{"compound": "C2H7N4SBr", "space_group": "P-1", "method": "r2SCAN+rVV10", "n-type DOS effective mass [mₑ]": 6.8, "Nc at 300 K [cm⁻³]": 4.4e+20, "gap to the next-higher conduction band [eV]": 0.07, "valence-band hole effective mass [mₑ]": 3.6, "hole DOS mass mdh [mₑ]": 3.6, "effective DOS Nv (T = 300 K) [cm⁻³]": 1.7e+20}
{"compound": "C17H8Fe2O5", "space_group": "P-1", "method": "r2SCAN+rVV10", "n-type DOS effective mass [mₑ]": 11, "Nc at 300 K [cm⁻³]": 9.2e+20, "gap to the next-higher conduction band [eV]": 0.00, "valence-band hole effective mass [mₑ]": 15, "hole DOS mass mdh [mₑ]": 9.5, "effective DOS Nv (T = 300 K) [cm⁻³]": 7.4e+20}